When CoNiO2 in P4/mmm is calculated with HSE06 (remark: not the ground state), the largest local spin magnetic moment μ_spin is 2.707 μ_B.
When CuVAsO6 in Cc is calculated with HSE06, the largest local spin magnetic moment μ_spin is 0.819 μ_B.